{"formula": "ReVS₃Te", "sg": "Pmn2₁", "case": "atomically thin sheet, N = 2 layers", "xc": "DFT (LDA)", "remark": "doubtful", "electron affinity χ [eV]": 4.0}
{"formula": "Mo₂WS₃Se₃", "case": "atomically thin sheet", "xc": "DFT-PBEsol", "remark": "doubtful", "electron affinity χ [eV]": 4.3}
{"formula": "HfPt₂S₆", "sg": "P3̄1m", "case": "atomically thin sheet, 1-layer", "xc": "HSE06@PBE", "electron affinity χ [eV]": 4.4}
{"formula": "ordered SnS₁.₅Se₀.₅", "sg": "Pmc2₁", "case": "atomically thin sheet, N = 2 layers", "xc": "PBE+D3(BJ)", "remark": "doubtful", "electron affinity χ [eV]": 5.2}